Q: What does a mean-field microkinetic model on optB88-vdW//rev-vdW-DF2 (worse than guessing on published processes) give for Ir growth on Ir(111) by thermal ALD with (EtCp)Ir(chd)–O$_{3}$–H$_{2}$ cycles (doses: 10 Pa for 2 s then 100 Pa for 10 s then 100 Pa for 10 s, with 5 s purges, chd: 1,3-cyclohexadiene) (remark: this model missed its lab check; the model has no sink for the precursor's carbon, so any that stays limits growth; self-limited growth)?
A: The net growth per cycle (GPC) of Ir at 300 °C is 1.8 atoms/nm².